According to DFT (r2SCAN), Mn9Al (space group R-3m) has a density of 5.86 g cm⁻³, a decomposition energy ΔE_d (compound minus competing phases) of 8 meV per atom, a crystal binding energy relative to isolated atoms of 3.33 eV atom⁻¹ and a density of states at the Fermi level of 0.69 per eV per atom.
According to DFT (r2SCAN), Sr2SnO4 (strontium tin oxide) (space group P42/ncm, tetragonal) has a density of 5.70 g cm⁻³, a decomposition energy ΔE_d (compound minus competing phases) of -11 meV per atom and a crystal binding energy relative to isolated atoms of 5.22 eV atom⁻¹.
At the DFT (r2SCAN) level, SrSiO4H2 (space group Fdd2, orthorhombic) shows a density of 3.48 g cm⁻³, a decomposition energy ΔE_d (compound minus competing phases) of 1 meV per atom and a crystal binding energy relative to isolated atoms of 5.23 eV atom⁻¹.
According to DFT (r2SCAN), Ag2GaAl2C (silver gallium aluminum carbide) (space group P-3m1, trigonal) has a density of 6.64 g cm⁻³, a decomposition energy ΔE_d (compound minus competing phases) of 109 meV per atom, a crystal binding energy relative to isolated atoms of 3.90 eV atom⁻¹ and a density of states at the Fermi level of 0.21 per eV per atom.